calcium cobalt manganese germanide CaCoMnGe$_2$ in No. 119, (1 0 0) slab, 5.9 Å thick; r²SCAN; magnetic moment per atom 0.91 Bohr magnetons per atom
L21 MnRu$_2$Ga; r²SCAN (remark: not the ground state); magnetic moment per atom 0.55 Bohr magnetons per atom
Ru$_2$Ir$_3$Co$_2$ intermetallic in No. 12; PBEsol; magnetic moment per atom 0.29 Bohr magnetons per atom
Fe$_3$PtPd$_2$ intermetallic in No. 47, (1 1 0) slab, 6.5 Å thick; PBEsol; magnetic moment per atom 1.71 Bohr magnetons per atom
Ca2CuFeO3Se in P4/nmm, (100) surface, 9.5 Å film; PBEsol; magnetic moment per atom 0.52 Bohr magnetons per atom
manganese silver sulfide MnAg$_3$S$_4$ in No. 121; r²SCAN; magnetic moment per atom 0.25 Bohr magnetons per atom
LaCoBC(1 0 0) surface in No. 129, 9.3 Å thick; vdW-DF-cx; magnetic moment per atom 0.08 Bohr magnetons per atom
Ta2MoO6 in C2/m; r2SCAN+D3(BJ)-ATM; magnetic moment per atom 0.37 Bohr magnetons per atom